Computed values

## HfZr<sub>2</sub>TiO<sub>8</sub> [I-4, No. 82], V<sub>Ti</sub><sup>0</sup>, periodic cell with 48 atoms
RPBE results
total spin moment per cell: 4 μ_B
largest local magnetic moment (spin contribution): 0.760 μ_B

## SrHfSe<sub>6</sub>, nanosheet
PBEsol results
calculated bandgap energy: 0.00 eV

## RhCo [R-3m, No. 166], (11-20) surface, 7.9 Å thin film
PBE results
WF: 4.38 eV

## ordered W<sub>0.5</sub>Mo<sub>0.5</sub>Se<sub>2</sub> [Cm, No. 8], nanosheet, thickness 1 layer
HSE06@PBE results
VBM depth below vacuum: 5.34 eV

## β-BaZn<sub>2</sub>As<sub>2</sub>, V<sub>Zn</sub><sup>0</sup>, 25-atom cell, μ<sub>i</sub> = μ<sub>i</sub>(pure element)
PBEsol results
defect formation enthalpy ΔH<sub>f</sub>: 1.34 eV

## SnGeSTe [R3m, No. 160], Sb<sub>Te</sub>, 1 of 7 replaced
PBE results
remark: doubtful: it includes the strain energy of another functional's geometry
energy of substitution: 0.88 eV

## BaTl<sub>2</sub> [P6<sub>3</sub>/mmc, No. 194], (11-20) surface, 10.5 Å thin film
PET-OMAD-S (machine-learned potential) results
surface energy per unit area: 0.56 J/m^2

## Ga<sub>2</sub>Al<sub>2</sub>AsSb<sub>3</sub> [Pm, No. 6], Pb<sub>Al</sub> (next to 1 As and 3 Sb), Pb doping level: 12.5%
PBE results
calculated E<sub>gap</sub> (HOMO-LUMO): 0.000 eV